Simulation summary

AgCNO (#63), at 8 GPa; M06-SX; calculated minimum vertical band gap 3.460 eV; direction-averaged hole mass mh (harmonic mean) 0.798 m0
C6H2F4O2 (P21/c), at 2 GPa; SCAN+rVV10; calculated minimum vertical band gap 3.300 eV
N5Nb2Ta2V (#187), biaxially strained by -3% in the (0001) plane; r²SCAN; lattice parameter along the a axis 2.828 angstrom; c lattice constant 14.33 angstrom; ρ_calc 11.19 g cm⁻³; ⟨dNN⟩ 2.161 angstrom; shortest V nearest-neighbour distance 2.090 angstrom; distance from vanadium to the furthest atom in its first coordination sphere 2.090 angstrom
CsHMoO9Sb2 (#14); PET-OMat-S (machine-learned potential); incompressibility 28 GPa
AuCu9Sn2 (#123); GGA-PBEsol; elastic tensor component C33 185.7 GPa; elastic tensor component C44 70.37 GPa; Poisson's ratio νH in the Hill approximation 0.337; longitudinal wave speed cL in a polycrystal 4.536 km s⁻¹; aggregate shear-wave velocity VS 2.249 km s⁻¹; elastic-constant Debye temperature TD 315.8 K
Al6Ga2Mn (#189); HSE; frequency of the lowest Γ-point optical mode (negative values denote imaginary frequencies) 84.80 cm⁻¹
CH7N7O4 (Pc); HLE16; calculated bandgap energy 2.38 eV
CdIn5La (#123); HSE; polycrystalline shear modulus in the Voigt-Reuss-Hill approximation 19.67 GPa; E_VRH 51.85 GPa; elastic tensor component C11 73.21 GPa; elastic tensor component C12 25.57 GPa; elastic tensor component C13 39.60 GPa; elastic tensor component C44 22.26 GPa